- gas-phase protolysis NiCp2 + HCl → NiCpCl + CpH: ωB97X-D3(BJ) ΔrS(298 K, 1 bar) 39.6 J/(mol K), ΔZPVE from reactants to products 10.0 kJ mol⁻¹